Calculated properties

r2SCAN+rVV10 predicts that NbV3O4(AsO4)4 [#75] has a calculated band gap of 2.2 eV.
DFT-r2SCAN predicts that CsBaBi intermetallic [#129] has a magnetic moment of 0.0 μB/atom.
DFT-r2SCAN gives the aluminum sulfide Al2S3 [#62] a lattice thermal conductivity in its best direction at 300 K by the Boltzmann equation in r2SCAN of 15.11 W/(m K).
HSE06+D3 predicts that InAsSe [#62] has a highest vibration at Γ, without the longitudinal shift, in HSE06 of 273 cm⁻¹, a share of the strongest infrared line in the strength of all, in HSE06 of 35 %, a strength of the strongest infrared line in HSE06 of 164 km/mol per formula unit, a strength per volume of all the infrared lines in HSE06 of 6.32 km/mol per Å³ and a frequency of the strongest infrared line in HSE06 of 189 cm⁻¹.
r2SCAN+U predicts that the chromium titanium vanadium oxide CrTi2V2O8 [#1] has a density of 4.64 g/cm³ and an energy above competing phases of 22 meV/atom.
r2SCAN+rVV10 gives Sr4Sb2Se [#55] a magnetic moment of 0.0 μB/atom.
r2SCAN+rVV10 with the gap of HSE06, with independent particles gives the rubidium potassium zinc telluride RbKZn3Te4 [#46] a film's extinction coefficient k at 248 nm of 1.77 and a film's refractive index n at 248 nm of 2.98.
DFT-HSE06 predicts that the silver beryllium aluminum oxide AgBe3AlO5 [#160] (temperature: 300) has a share of the heat-carrying phonons' scattering that is by four-phonon collisions at 300 K by the Boltzmann equation in HSE06 of 6.0 % and a free path beyond which half of the heat is carried at 300 K by the Boltzmann equation in HSE06 of 37.1 nm.
DFT-r2SCAN predicts that CsAsOF2 [#19] has a magnetic moment of 0.0 μB/atom.
r2SCAN+rVV10 gives the mercury telluride HgTe6 [#15] a formation energy of 0.0 eV/atom.
Boltzmann equation in r2SCAN+rVV10 gives wurtzite InN [#186] (temperature: 300, grain: 20) a mean width of the phonons, as a share of their frequency, at 300 K by the Boltzmann equation in r2SCAN of 0.20 % and a share of the lattice thermal conductivity that is tunnelling between modes at 300 K by the Boltzmann equation in r2SCAN of 0.00 %.
Boltzmann equation in the hybrid HSE06, with O's mass set to 40 gives delafossite CuRhO2 (temperature: 300, mass of: O, mass: 40.0) a share of the lattice thermal conductivity that is tunnelling between modes at 300 K by the Boltzmann equation in HSE06, with one element's mass changed of 0.11 %, a share of the heat-carrying phonons' scattering that is by four-phonon collisions at 300 K by the Boltzmann equation in HSE06, with one element's mass changed of 11.7 %, a free path beyond which half of the heat is carried at 300 K by the Boltzmann equation in HSE06, with one element's mass changed of 100.8 nm, a lattice thermal conductivity along a at 300 K by the Boltzmann equation in HSE06, with one element's mass changed of 77.15 W/(m K), a lattice thermal conductivity along b at 300 K by the Boltzmann equation in HSE06, with one element's mass changed of 77.15 W/(m K) and a lattice thermal conductivity along c at 300 K by the Boltzmann equation in HSE06, with one element's mass changed of 63.69 W/(m K).
PBEsol against the same mixture relaxed again gives BaGa3AlThN6 [P1] (compare: mixture) an energy in PBEsol above the mixture of its competing phases of 97 meV per atom.
strained cells' levels (r2SCAN, without spin-orbit coupling) gives the sodium indium antimonide NaInSb2 [#4] a holes' deformation potential of 0.8 eV.
DFT-HSE06 predicts that ZrSiO4 [#141] (temperature: 300) has a lattice thermal conductivity in its best direction at 300 K by the Boltzmann equation in HSE06 of 23.65 W/(m K), a mean lattice thermal conductivity with one isotope of each element at 300 K by the Boltzmann equation in HSE06 of 21.25 W/(m K), a share of the heat-carrying phonons' scattering that is by four-phonon collisions at 300 K by the Boltzmann equation in HSE06 of 3.7 %, a free path beyond which half of the heat is carried at 300 K by the Boltzmann equation in HSE06 of 50.5 nm, a lattice thermal conductivity along a at 300 K by the Boltzmann equation in HSE06 of 19.45 W/(m K) and a lattice thermal conductivity along b at 300 K by the Boltzmann equation in HSE06 of 19.45 W/(m K). Measurements on it find a thermal conductivity of 0.0401 W/(cm K) (zircon, single crystal, in the basal plane, 318.7 K, natural crystal with some impurity).
r2SCAN+U predicts that the sodium nickel oxide NaNi3O6 [#12] (remark: the magnetic order is undecided) has a largest atomic moment of 0.90 μB and a lead of parallel spins over the best other order of -0.2 meV per magnetic atom.
r2SCAN+U gives HgNiPtO4 [P4122] a formation energy of -0.8 eV/atom.
r2SCAN+rVV10 gives InGaHf3N3SeCl [#147] a formation energy of -1.6 eV/atom.
r2SCAN+U gives the bismuth iron oxide Bi25FeO39 [#1] (remark: the magnetic order is undecided) a magnetic moment of 0.1 μB/atom.
r2SCANh gives BiTiTaO6 [Pna21] a formation energy of -2.7 eV/atom.
DFT-r2SCAN gives Be2B2O5 [Cc] a bulk modulus of 209 GPa.
r2SCAN+rVV10 gives La3Pd7Au2 intermetallic [#123] a bulk modulus of 124 GPa.
DFT-r2SCAN predicts that ordered ScInTe1.5Se0.5 [#160] (remark: with spin-orbit coupling) has an energy above competing phases of 61 meV/atom.
Boltzmann equation in r2SCAN+rVV10 predicts that Mg3H4O [#166] (temperature: 300) has a mean lattice thermal conductivity at 300 K by the Boltzmann equation in r2SCAN of 21.67 W/(m K), a lattice thermal conductivity in its worst direction at 300 K by the Boltzmann equation in r2SCAN of 1.58 W/(m K), a ratio of the lattice thermal conductivity in r2SCAN with dispersion forces at 300 K in the best direction to that in the worst of 20.1, a mean width of the phonons, as a share of their frequency, in r2SCAN with dispersion forces at 300 K of 1.3 % and a share of the lattice thermal conductivity that is tunnelling between modes at 300 K by the Boltzmann equation in r2SCAN of 1.00 %.
DFT-r2SCAN predicts that NaLi7Cu4Pb2Sn2 [P-42m] has a formation energy of -0.2 eV/atom.
DFT-HSE06 predicts that the indium tin tantalum oxide In2SnTa2O6 [#12] has a magnetic moment of 0.0 μB/atom.
r2SCAN with independent particles and HSE06's gap gives the lutetium bismuth oxide LuBi3O6 [#206] a Abbe number of 15.5, a spread of the onset of absorption between polarisations of 0.00 eV, an electronic permittivity by independent particles of 5.59, a limiting solar efficiency of a film 500 nm thick of 0.9 % and an absorption coefficient at 589 nm of 0.00 per μm.
DFT-r2SCAN gives the (10-11) surface of DyNi4B [P6/mmm] (no spin) a surface energy of 2.2 J/m2.
DFT-r2SCAN gives CdGa4P4S [#160] a density of 4.30 g/cm³, an energy above competing phases of 21 meV/atom and a cohesive energy of 3.45 eV/atom.
r2SCAN+rVV10 predicts that Ga7Hf8N8S2Cl4 [#147] (wavelength: 633, thickness: 10) has a contrast of the reflectance between polarisations at 633 nm of 61 points.
DFT-r2SCAN predicts that the scandium iron gallium arsenide Sc6Fe16Ga7As [#225] has a formation energy of -0.3 eV/atom.
r2SCANh predicts that B-Ta2O5 has a static dielectric constant of 31. As measured, Ta2O5 (phase not stated) has a static permittivity of 25 (bulk material).